First-principles data

[PBEsol] TaOs2Al (Fm-3m), (110) surface, 4.4 Å film: mean distance to the nearest neighbour = 2.544 Å, distance between the film's outermost nuclei = 2.352 Å, shortest distance between two atoms = 2.519 Å
[LDA] (11-20)-oriented HgCdSeTe surface (P3m1, no. 156), 8.8 Å thick layer: mean distance to the nearest neighbour = 2.622 Å, distance between the film's outermost nuclei = 7.377 Å, shortest distance between two atoms = 2.550 Å
[PBE] (100)-oriented IrLaGe₃ surface (I4mm, no. 107), 4.5 Å thick layer: mean distance to the nearest neighbour = 2.632 Å, distance between the film's outermost nuclei = 3.059 Å, shortest distance between two atoms = 2.482 Å
[PBE] (010)-oriented Pt₂SSe₂Te surface (Cm, no. 8), 5.7 Å thick layer: mean distance to the nearest neighbour = 2.425 Å, distance between the film's outermost nuclei = 3.623 Å, shortest distance between two atoms = 2.303 Å
[r²SCAN] (010)-oriented PtRu₅ surface (Pmmn, no. 59), 19.3 Å thick layer: mean distance to the nearest neighbour = 2.612 Å, distance between the film's outermost nuclei = 17.26 Å, shortest distance between two atoms = 2.586 Å
[PBEsol] (010)-oriented PtTiSi surface (Pnma, no. 62), 3.8 Å thick layer: mean distance to the nearest neighbour = 2.501 Å, distance between the film's outermost nuclei = 2.443 Å, shortest distance between two atoms = 2.471 Å
[rVV10] WSeTe (P-3m1, no. 164), freestanding sheet, 3-layer slab: mean distance to the nearest neighbour = 2.645 Å, height between the outermost atoms = 17.29 Å, mean spacing of the layers = 6.878 Å
[PBE] (0001)-oriented NiFe₂ surface (P-3m1, no. 164), 12.3 Å thick layer: mean distance to the nearest neighbour = 2.407 Å, distance between the film's outermost nuclei = 11.26 Å, shortest distance between two atoms = 2.314 Å